First-principles data

| Formula | Symmetry | System | Theory | Remark | Result |
|---|---|---|---|---|---|
| Mn₃Al | Pm3̄m | - | SOGGA | - | average DOS within approximately ±0.4 eV of the Fermi level 1.366 states/eV per atom; spin polarization P close to the Fermi level 37.63 %; highest spin moment of any atom 1.513 μ_B; MAE per atom (> 0 for easy axis) 0.000 meV/atom; magnetocrystalline anisotropy constant K (K > 0 for an easy axis) 0.000 MJ/m³; mL (most magnetic element) 0.008 μ_B |
| MgY₃Ag₄ | P4/mmm | indium dopant on a silver site, 1 in every 16 substituted | MS-PBEl | doubtful: it includes the strain energy of another functional's geometry | substitution energy -0.42 eV |
| Zr₆CuGa₂ | P31m | - | HSEsol | - | average DOS within approximately ±0.4 eV of the Fermi level 0.810 states/eV per atom |
| NbRuCoAl | P4mm | neutral Al vacancy (site 2 of 3), 48-atom cell, from the pure elements | MACE-MPA-0 (machine-learned potential) | not the ground state | E_f 3.10 eV |
| MgPd₃Au₁₂ | P4/mmm | copper dopant on a palladium site (site 2 of 2), 1 in every 6 substituted | optPBE-vdW | - | average DOS within approximately ±0.4 eV of the Fermi level 0.333 states/eV per atom |
| ordered Ta₁.₂₅Nb₀.₇₅C | Cm | - | HSE06 | - | formation energy per atom -0.75 eV per atom |
| Sc₄Ga₃Ge | Pmm2 | neutral vacant scandium site (next to 5 Ga and 2 Ge), supercell size: 32 atoms, reference: pure elements | PBEsol | - | E_f 3.12 eV |
| Ga₆P₃AsSb₂ | P3m1 | germanium dopant on an antimony site (site 2 of 2), 1 in every 6 substituted | HSE06 | doubtful: it includes the strain energy of another functional's geometry | substitution energy 0.35 eV |
| Li₂YO₆I | R3̄ | (112̄0) face, 5.1 Å slab | PBEsol | - | ionization potential (IP) 6.07 eV |
| MoPd₄ | R3̄m | (101̄1) face, 4.7 Å slab | r2SCAN | - | work function 4.80 eV |
| WNi2 | P6/mmm | (10-10) surface, 10.5 Å film | HISS | - | work function 4.92 eV |
| NaAlP2S6 | Fdd2 | neutral S vacancy (site 1 of 3), 40-atom cell, from the pure elements | LDA | doubtful: it includes the strain energy of another functional's geometry | E_f 1.41 eV |
| In2AlP3 | Cmc21 | (110) surface, 11.9 Å film | HSE06 | - | ionization potential (IP) 5.86 eV |
| Lu2Ni2Sn | P4/mbm | - | PET-OMat-S (machine-learned potential) | - | formation energy per atom -0.63 eV per atom |
| double perovskite Ca₂NiWO₆ | - | (010) face, 11.0 Å slab | vdW-DF-cx | - | ionization potential (IP) 4.79 eV |
| ordered Hf₀.₅Ti₀.₅Se₁.₂₅Te₀.₇₅ | Pm | 2D sheet, 3-layer | r2SCAN | - | average DOS within approximately ±0.2 eV of the Fermi level 0.255 states/eV per atom |